Simulation summary

N3 Rh1 Sr3 in P6_3/m, no. 176, (0001)-oriented surface, 10.5 Å thick film by CHGNet 0.3.0 (machine-learned potential) → surface formation energy 0.2 J/m^2
Fe1 Ni2 Pd3 in P2/m, no. 10 by DFT (r2SCAN) → density of states within about 0.4 eV of the Fermi energy 0.785 states/eV per atom, DOS spin polarization near EF -66.90 %, Hill shear modulus 77.96 GPa, VRH-averaged elastic modulus E 205.7 GPa, highest spin magnetic moment among all atomic sites 3.477 Bohr magnetons, Poisson's ratio νH in the Hill approximation 0.319
Ti4TaNbP2 in Amm2 by DFT (r2SCAN) → mean nearest-neighbour (NN) distance of niobium for a coordination number of 15 3.004 Å
Hf1 Mn4 P2 in P4_2/mnm, no. 136, (001)-oriented surface, 9.0 Å thick film by DFT (PBEsol) → work function φ 4.5 eV
C4 Mo2 Nb1 Ti1 in C2/m, no. 12 by vdW-DF3-opt2 → density of states within about 0.2 eV of the Fermi energy 0.277 states/eV per atom
Hf3 Se5 Sn2 Te5 in P1, no. 1, neutral interstitial selenium, periodic cell with 30 atoms by rVV10 → density of states within about 0.4 eV of the Fermi energy 0.326 states/eV per atom
Cu4 Rh1 Ti1 in F-43m, no. 216, niobium substitutional on titanium, 1 out of 4 by DFT (r2SCAN) → unit cell dimension a 6.700 Å, ⟨d⟩ from the doped site to its 16 NNs 2.810 Å, change in average atomic volume 0.325 %
Pd2 V3 in I4/mmm, no. 139 by revTPSS → density of states within about 0.4 eV of the Fermi energy 0.897 states/eV per atom
Au1 Ba1 Ga2 Mg1 in Imm2, no. 44, (100)-oriented surface, 8.9 Å thick film by r²SCAN+SOC → computed E_gap 0.0 eV
P3 Tc2, film with its surfaces parallel to the (100) planes, thickness: approx. 10 Å by HSE12 → computed E_gap 0.0 eV
delta-GaSe in P63mc, sheet, 3 layers by rev-vdW-DF2 → IP 5.5 eV; vs experiment: GaSe (phase not stated): ionisation energy = 5.4 eV
ordered Mg0.5Zn0.5S in P-4m2, no. 115, bromine substitutional on sulfur, +1.5% biaxial strain in the (001) plane, 1/16 doping by mTASK → computed maximum gap around the Fermi energy 4.404 eV, computed HOMO-LUMO gap 0.000 eV